Simulation summary

1. gas-phase reaction NHCl2 → NHCl + Cl: PBE0-D3(BJ) N-Cl distance to the leaving ligand in the reactant 1.735 Å, total Wiberg-Mayer bond order to the leaving ligand 1.00, relaxed force constant of the bond that breaks 276 N/m, Bader charge on the leaving ligand in the reactant 0.04 e, electronic dissociation energy to unrelaxed fragments 211 kJ/mol